Hf2Pt3 (space group I4/mmm, no. 139), at the r2SCAN equilibrium geometry by LAK + Boltzmann transport with a constant relaxation time (remark: the same calculation in r2SCAN missed its lab check on Hall coefficients for a constant mean free path; the lattice has imaginary phonons at 295 K in one or more functionals; a component's sign depends on the scattering that is assumed) => 295 K ordinary Hall coeff. (low field, B along a, − for electrons, + for holes) 0.769 ×10⁻¹⁰ m³/C, R_H (ordinary, B → 0, B ∥ c, T = 295 K, negative if electron-like) 0.100 ×10⁻¹⁰ m³/C, ordinary Hall effect (OHE) coefficient averaged over orientations at 295 K (weak field, negative for electrons) 0.546 ×10⁻¹⁰ m³/C
HfNiGe (space group Pnma, no. 62), relaxed using the r2SCAN functional, b the shortest axis and c the longest by HSE06 + Boltzmann transport with a constant relaxation time (remark: the same calculation in r2SCAN missed its lab check on Hall coefficients for a constant mean free path; its Fermi surface is small, so slight doping could change this greatly; so anisotropic that a polycrystal's value can lie far from the mean) => 295 K ordinary Hall coeff. (low field, B along a, − for electrons, + for holes) -258 ×10⁻¹⁰ m³/C, ordinary Hall coefficient for B ∥ b and ω_cτ ≪ 1 at 295 K (R_H < 0 for electrons) 61.3 ×10⁻¹⁰ m³/C, R_H (ordinary, B → 0, B ∥ c, T = 295 K, negative if electron-like) 127 ×10⁻¹⁰ m³/C, ordinary Hall effect (OHE) coefficient averaged over orientations at 295 K (weak field, negative for electrons) -23.3 ×10⁻¹⁰ m³/C
gas-phase ion-pair formation e⁻ + SeMeCl → SeCl⁻ + CH3⁺ + e⁻ by r²SCAN-D4//ωB97X-D3(BJ) (remark: not checked against measurements) => reaction threshold energy from thermochemistry at 0 K 10.23 eV
an isolated pair of neutral Cl and Ni atoms, lowest electronic state found, relative to the separate atoms by scalar-relativistic PBE0 (remark: not checked against measurements) => pair potential V(r) at r = 0.5 Å 909.4 eV, pair potential V(r) at r = 0.6 Å 509.9 eV, pair potential V(r) at r = 0.7 Å 277.3 eV, pair potential V(r) at r = 0.8 Å 156.0 eV, pair potential V(r) at r = 0.9 Å 92.16 eV, pair potential V(r) at r = 1 Å 56.63 eV
amorphous multicomponent oxide with In, Ga and Zn cations in a mole ratio of 4:2:3, O atom (neighbours Ga at 1.90 Å (which has 4 O), Ga at 1.99 Å (4 O), In at 2.19 Å (5 O), In at 2.54 Å (5 O); 2.11 Å from the defect) at an O vacancy (charge +2; the missing O was bonded to 3 In; nearest metals In at 2.3 Å, In at 2.4 Å, In at 2.7 Å, Ga at 3.0 Å and Zn at 3.1 Å) by LAK on r²SCAN geometries (remark: such values missed their lab check; a learned potential made the glass; includes a lasting rearrangement of the glass; the sign means little, as η is near 1) => C_Q(¹⁷O) -2.89 MHz, electric field gradient asymmetry parameter 0.76
α-cristobalite SiO2(101) surface with a coverage of 4.9 F/nm², etch step (*O)2SiF2 + HF(g) + HF(g) → (*O)SiF3 + *OH + HF(g) (HF breaking the Si-O back bond, with a second HF as the proton's relay; once the site has reacted with 1 HF), in-plane cell area of 1.63 nm² by r²SCAN+rVV10 => zero-point energy term ΔZPE in the reaction barrier from the adsorbed state -0.06 eV, zero-point energy difference, transition state minus isolated reactants 0.08 eV, vibrational zero-point term in the energy of co-adsorption of both unreacted molecules 0.14 eV, ΔZPE of reaction (isolated reactants to isolated products) 0.10 eV
initially bare Si0.5Ge0.5(100), with buckled dimers (p(2×2)), after adsorbing 1.6 Br per nm², cell area 1.23 nm² by r²SCAN+rVV10 (remark: from a provisional projection; one random arrangement of the alloy) => mean ICOHP per Br-Si bond, added Br with 1 Si neighbors -6.06 eV, mean bromine–silicon bond order (ICOBI) for added bromine bound to 1 Si 0.89
hydroxylated β-Ga2O3(010) surface with 5.8 terminal and 5.8 bridging OH groups per nm², band of the bend of OH bonded to Ga (the 2nd highest in wavenumber of 4 such; 2 modes per cell), simulation cell of 1.4 nm² by r²SCAN+rVV10 (remark: not checked against measurements; noisy force constants) => absolute IR intensity A per cell (E-field perpendicular to the surface) 47 km/mol
CH3C(O)2CC(CH2)O* → CH3C(O)O* + CH2C(C)O* on Rh(211) by r²SCAN+rVV10//rev-vdW-DF2 (remark: the same calculation in rev-vdW-DF2 missed its lab check; the slab's lower magnetic state isn't used) => forward activation barrier from the adsorbed reactant 0.60 eV
one Bi atom on free-standing pristine monolayer 1T-ZrS2, at the transition state for passing through by r²SCAN+rVV10 (remark: the spin state depends on the k-mesh) => Hirshfeld moment on Bi 0.04 μ_B, net spin moment 1 μ_B
alpha-Al2O3 (space group R-3c), In on Al's site, charge -1, spin 1/2, about C3 symmetry, nucleus: O with 4 Al at 1.86 to 1.99 Å, 3.12 Å from the atom with the most spin, mean of 3 alike by r²SCAN on HSE06 geometries (remark: this charge is never the stable one) => quadrupolar coupling constant χ of oxygen-17 2.15 MHz, atomic spin population (Voronoi partitioning) 0.027 electrons
bcc W(100) roughened by a half-monolayer strip of its own atoms between two straight steps, terrace width of about 12.7 Å, 80 Å² surface unit cell by PBEsol + Boltzmann transport (remark: the same calculation in r2SCAN missed its lab check; the bare face reconstructs in this cell) => complement of the specularity parameter, 1 - p (0 for specular scattering) 0.749, surface-scattering contribution to the resistivity–thickness product per surface, thick-film limit, averaged over current directions 12.96 μΩ cm nm, surface-scattering resistivity × thickness per surface of a thick film, for transport along the steps in the [001] direction 12.72 μΩ cm nm, thick-film resistivity increase times thickness per surface for current along [010], perpendicular to the steps 13.20 μΩ cm nm
C (space group Fd-3m, no. 227), strained along the (110) plane normal, no lateral cell relaxation by DFT (r2SCAN) (remark: past the first instability in r2SCAN) => elastic strain energy per atom under a tensile strain of 21% 575.8 meV per atom, elastic strain energy per atom under a tensile strain of 24% 700.4 meV per atom, elastic strain energy per atom under a tensile strain of 27% 824.7 meV per atom, elastic strain energy per atom under a tensile strain of 30% 945.7 meV per atom
Mo segregant at the Al-terminated Rh(111)/α-Al2O3(0001) coincidence interface, solute coverage 1 atom per 0.75 nm², 3:1 coincidence cell, 30° rotation, Al2O3 strained -2.2% and -2.2% by RPBE (remark: not checked against measurements; an idealized interface, with no sites tried inside the Al2O3; the cell's two interfaces act on each other across the thin layer) => E_seg,min (from a bulk Rh substitutional site, negative if bound) -0.29 eV
gas-phase reaction SiH3N(CH3)2 + HCl → SiH2ClN(CH3)2 + H2 by transition-state theory with Eckart tunneling on ωB97M-V//ωB97X-D3(BJ) (remark: this method missed its lab check on rates) => log10 rate constant (cm3 molecule-1 s-1, 100 °C, high-P limit) -29.6, log10 rate constant (cm3 molecule-1 s-1, 200 °C, high-P limit) -26.2, log10 rate constant (cm3 molecule-1 s-1, 300 °C, high-P limit) -23.9, log10 rate constant (cm3 molecule-1 s-1, 400 °C, high-P limit) -22.3
the reaction CH3C(C)C(C)CH2* → CH3C(C)C(C)CH* + H* on Ru(10-11) by rev-vdW-DF2 (remark: this method missed its lab check) => forward activation barrier from the adsorbed reactant 0.69 eV
a-InGaZnO4 (cooling rate 3 K/ps), O atom (bonded to 1 In, 1 Ga and 2 Zn; 3.04 Å from the defect) at an O vacancy holding two H (charge 0; as two H on metals; the missing O was bonded to 2 In and 1 Zn; nearest metals In at 2.0 Å, In at 2.1 Å, Zn at 2.2 Å, Ga at 2.9 Å and Zn at 3.3 Å) by DFT (r2SCAN) (remark: not checked against measurements; a learned potential made the glass; with the core hole its sign may differ) => initial-state O 1s core-level binding energy shift relative to the O average in the defect-free film 0.58 eV, initial-state O 1s core-level shift (CLS) from the same atom's binding energy in the pristine structure -0.05 eV
surface-bound Si2 on IrSi (011) in the b < a < c axis setting, Si-terminated by rev-vdW-DF2 => net QTAIM charge on the adsorbate 1.25 e, work function shift on adsorption at 1 adsorbate per 1.57 nm² -0.13 eV, largest harmonic frequency of the adsorbed species 368 cm⁻¹
dissociation of adsorbed HF into F* and H* on Ir(111) at a F precoverage of 7.8 nm⁻², A = 1.03 nm² by harmonic transition-state theory on optB88-vdW//rev-vdW-DF2 (remark: the same calculation in rev-vdW-DF2 missed its lab check on clean surfaces' barriers; only an estimate, as no saddle converged; may be too fast, as any rise to the separated fragments isn't counted; a reactant or product has no intact minimum) => log10 of the reverse rate constant in s⁻¹ at 300 °C, per site at unit coverages 8.0
CH3CCH* → CH3C* + CH* on Si-terminated Mo3Si(110) by r²SCAN+rVV10//rev-vdW-DF2 (remark: not checked against measurements) => ΔE_r (each adsorbed species calculated separately) 0.55 eV
polar orthorhombic HfO2 (space group Pca21, no. 29), Co interstitial, in the lowest-energy configuration along its migration path by DFT (r2SCAN) (remark: not checked against measurements) => ΔV_rel (q = +3, E_F = E_V) 16.2 Å^3, defect relaxation volume in charge state +3 at E_F = E_CBM 21.5 Å^3
Al (space group Fm-3m, no. 225), (111) cleavage through a layer of substitutional S on Al sites, Γ_S = 3.63 nm⁻² (1 per 4 primitive 2D cells), cell charge q = 0, cleaved between atomic planes spaced by 2.30 Å by RPBE on rescaled r²SCAN geometries (remark: not checked against measurements) => energy per unit cross-sectional area to cleave into two relaxed surfaces 0.714 J m⁻²
initially bare rutile TiO2(110), after replacing 3.5 O per nm² by 2 Br each, 1.15 nm² cell by r²SCAN+rVV10 (remark: sensitive to the slab's thickness) => vacuum potential energy step change from the unmodified surface, relative to the deep-slab potential 0.86 eV
gaseous Se(iPr)2⁻, doublet, in loosely held pieces, anion of: diisopropylselenium by ωB97X-D3(BJ) (remark: the ion is at best metastable) => Se-C distance (min.) 1.965 angstrom